DFT results

When LiBH3 in C2/m, monoclinic (window: 1500 3000) is calculated with DFT (PBEsol), the phonon frequency ω of the strongest Raman-active mode with 1500 < ω < 3000 cm⁻¹ is 2262 cm-1, the Raman scattering efficiency of the strongest peak in the 1500–3000 cm⁻¹ range is 763.6 10⁻⁹ per cm and steradian, the Raman efficiency summed over all non-longitudinal modes between 1500 and 3000 cm⁻¹ is 1041.3 10⁻⁹ per cm and steradian, the fraction of the full spectrum's integrated Raman intensity due to the strongest line from 1500 to 3000 cm⁻¹ is 56 % and the highest Γ-point phonon frequency without LO–TO splitting is 2303 cm-1.